Formula	Space group	System	Method	Remark	Result	experiment
Cs$_2$GeCl$_6$ (cesium hexachlorogermanate)	-	(111) thin film, about 11 Å thick, with Ag for the outermost Cs	DFT (PBEsol)	-	theoretical direct band gap 1.532 eV	-
Hf$_2$ZrTiO$_8$	I$\bar{4}$, #82	-	DFT-LDA	-	theoretical max. energy gap near E$_F$ 3.308 eV; theoretical gap between the highest occupied and lowest unoccupied levels 3.308 eV	-
MgZn4O5	Imm2	-	DFT (PBEsol)	doubtful	⟨ε$_∞$⟩ 4.627; static refractive index n(0) averaged over directions 2.151	-
IrCo(11$\bar{2}$0)	R$\bar{3}$m, #166	4.0 Å film	DFT (PBE)	not the ground state	WF 4.56 eV	-
W2GeSi3	Amm2	(010) surface, 9.1 Å film	DFT (PBEsol)	-	WF 4.46 eV	-
Cd$_2$SeTe(11$\bar{2}$0)	R3m, #160	4.5 Å film	PET-OMat-S (machine-learned potential)	-	surface energy γ 0.17 J m⁻²	-
HfZr$_7$N$_8$	C2/m, #12	-	PET-OMat-S (machine-learned potential)	-	ΔE$_f$ -1.82 eV/atom	-
hexagonal gallium phosphide(11$\bar{2}$0)	-	3.9 Å film	DFT (PBEsol)	doubtful: it includes the strain energy of another functional's geometry	surface energy γ 0.66 J m⁻²	GaP (zinc-blende, F-43m): surface energy 1.9 J/m² ((110) face)
SnGeO4	Cmmm	(010) surface, 13.3 Å film	DFT (PBE)	-	conduction band minimum below the vacuum level 6.62 eV	-
GeSi$_2$C$_2$Sn(0 1 0)	Cm, #8	6.9 Å film	DFT (PBEsol)	-	mean NN distance 1.968 Å; slab thickness between the outermost nuclei 6.289 Å; minimum atomic pair distance r$_{min}$ 1.784 Å	-
Th5Bi3	P63/mcm	-	DFT (PBEsol)	-	ΔE$_f$ -0.45 eV/atom	-
ZrSnSe4	P2/m	sheet, 2 layers	DFT-LDA	-	mean density of states in a window of roughly ±0.2 eV centred on E$_F$ 0.252 states/eV per atom	-
Sn$_4$S$_6$TeSe	Pm, #6	-	PBE+D3(BJ)	-	mean density of states in a window of roughly ±0.4 eV centred on E$_F$ 0.117 states/eV per atom; mixing enthalpy with respect to Pmc21 Sn$_2$S$_3$Se and Pmc21 Sn$_2$S$_3$Te 0.899 meV/atom	-
RuB$_2$ (ruthenium diboride)	Pmmn, #59	(1 0 0) slab, 8.6 Å film	r2SCAN meta-GGA	-	WF 5.04 eV	-
B2 ScAl	-	-	DFT (PBEsol)	-	cell parameter a 3.345 Å; volumetric mass density 3.193 g/cm^3; mean NN distance 2.897 Å; minimum atomic pair distance r$_{min}$ 2.897 Å	a = 3.45 Å (CsCl type, 298 K)
Sc2AlGa3As6	P31m	-	PET-MAD-S 1.6 (machine-learned potential)	-	Hill shear modulus 19.21 GPa; polycrystalline Young's modulus (Hill) 52.28 GPa; highest phonon frequency at q = 0 for the cell used in the calculation 343.7 cm-1; mixing enthalpy with respect to P3m1 AlGaAs$_2$ and P3m1 ScGaAs$_2$ 12.75 meV/atom	-